amorphous In-Zn oxide (In:Zn = 2:1), Zn atom (neighbours O at 1.93, 1.99 and 2.04 Å; H at 1.62 Å; nearest metal Zn at 2.81 Å; 1.62 Å from the defect) at an O vacancy holding one H (charge +1; as H on metal; the missing O was bonded to 2 In and 2 Zn; nearest metals Zn at 1.8 Å, Zn at 2.0 Å, In at 2.1 Å, In at 3.0 Å and In at 3.7 Å)
functional: HSE06 on r2SCAN geometries
remark: such values missed their lab check; a learned potential made the glass; includes a lasting rearrangement of the glass
⁶⁷Zn quadrupole coupling constant (C_Q): 35.5 MHz
electric field gradient asymmetry parameter: 0.52

single Sn adatom on θ-TaN(0001), with a full layer of NH in the places of the next N, without surface reaction
functional: r2SCAN+rVV10
remark: this method missed its lab check; the program warned about an electronic state; the slab's magnetism may be an artefact; an idealized termination
single-atom adsorption strength relative to the gas-phase atom (higher = more strongly bound): 2.84 eV